First-principles data

Q: What does r²SCAN+D3(BJ) give for the (10-11) surface of MgZn2N2 (P-3m1) (7.7 Å film)?
A: The EA is 3.26 eV.

Q: What does WC give for a 2D sheet of CdVI₄?
A: The EA is 4.18 eV.

Task: estimate the r2SCAN result for a (112̄0)-oriented surface of Al₃In₂P₅ (No. 160) (4.0 Å slab).
Answer: EA 3.64 eV

Task: estimate the HSE06 result for a (010)-oriented surface of GaSc₃N₄ (No. 12) (4.7 Å slab).
Answer: EA 2.60 eV

Task: estimate the r²SCAN+SOC result for the (100) surface of In2Al3P2As3 (C2) (18.2 Å film).
Answer: EA 3.40 eV

Q: What does PBEsol give for a (110)-oriented surface of AgYSrSSe₂ (No. 63) (11.8 Å slab)?
A: The EA is 3.47 eV.

Q: What does HISS+SOC give for a 2D sheet of Mo₃W₂S₆Se₄ (No. 8) (2L)?
A: The EA is 4.09 eV.

Q: What does r2SCAN give for the (010) surface of Cd4ZnS4Se (Imm2) (8.1 Å film)?
A: The EA is 4.10 eV.